{"compound": "K2ClBr", "space_group": "R-3m", "method": "DFT (PBEsol)", "calculated width of the largest electronic gap close to E_F [eV]": 4.496, "calculated HOMO-LUMO energy gap ΔE_HL [eV]": 4.496}